15R-SiC (R3m), silicon-site platinum (site 4 of 5), on 1 of 35 sublattice sites | r2SCAN+D3(BJ)-ATM | substitution energy: 5.46 eV
Ag₃InGa₂Se₆ (C2/m) | HSE06 (remark: doubtful: it includes the strain energy of another functional's geometry) | formation energy: -0.37 eV/atom
MgRhGa (P31m), neutral gallium vacancy defect, 27-atom simulation cell, with respect to the elemental phases | PBEsol | formation energy: 2.01 eV
Ag₆GeSO₈ (I4₁/amd) | HSE06 | theoretical gap between filled and empty levels: 0.800 eV
GdCoSi₃(1 0 0) (I4mm), 6.0 Å thick film | HSE06 | density of states within about 0.2 eV of the Fermi level: 0.194 states/eV per atom | spin polarisation near the Fermi level: 13.49 % | largest spin moment on one atom: 7.115 μB
Fe₂CoPdNi₂(1 0 0) (C2/m), 7.5 Å thick film | r2SCAN | surface energy: 2.07 J/m2
GaSBr (Pmn21), sheet, 3 layers | HSE06+D3 | theoretical smallest direct gap: 3.463 eV
Mg₂Y₃ (P4/mmm), neutral yttrium antisite on the magnesium site (site 1 of 2), yttrium-rich, 40 atoms/cell | r2SCAN+SOC (remark: doubtful: it includes the strain energy of another functional's geometry) | formation energy: 0.64 eV
Rb₂TiF₅ (Immm) | LDA | net magnetic moment: 0.12 μB/atom
Zr₅Sb₃ (P6₃/mcm), neutral antimony antisite on the zirconium site (5-fold site), antimony-rich, 48 atoms/cell | PBEsol | formation energy: -1.63 eV
PbVO₃Cl(0 0 1) (Pnma), 3.6 Å thick film | PBEsol | ionization energy: 7.20 eV
antiperovskite Yb₃SnO (Pm3̄m), tin-site bismuth, on 1 of 8 sublattice sites | HSE06 (remark: doubtful) | density of states within about 0.4 eV of the Fermi level: 0.069 states/eV per atom